tetragonal intermetallic RuNiAl$_2$ (110) [P4/mmm], 4.2 Å thick film | PBEsol | mean distance to the nearest neighbour 2.467 Å | distance between the film's outermost nuclei 2.120 Å | shortest distance between two atoms 2.445 Å
vacancy-ordered double perovskite cesium hafnium chloride (111), 6.0 Å thick film | PBEsol | mean distance to the nearest neighbour 2.688 Å | distance between the film's outermost nuclei 2.815 Å | shortest distance between two atoms 2.449 Å
monoclinic intermetallic Ce$_2$Cu$_3$Zn (010) [Cm], 4.4 Å thick film | PBEsol | mean distance to the nearest neighbour 2.472 Å | distance between the film's outermost nuclei 2.955 Å | shortest distance between two atoms 2.381 Å
monoclinic BiSb$_5$Te$_9$ [Cm], sheet, 1 monolayer | r2SCAN+D3(BJ) | mean distance to the nearest neighbour 3.025 Å | height between the outermost atoms 7.463 Å | lattice constant a 4.276 Å | lattice constant b 22.26 Å